bare (100) face of Al, recoil ejection of Al from the surface, kick along the outward normal to the Al atom, which has 12 Al-Al bonds to the surface and lies 2.03 Å below the highest atom, 1.27 nm² cell at 0 K by DFT-r2SCAN → mean Al-Al anchoring bond length, pre-kick 2.85 Å, QTAIM charge of the kicked Al atom prior to the kick -0.03 e, pre-recoil average Bader net charge of the aluminum atoms bonded to it 0.00 e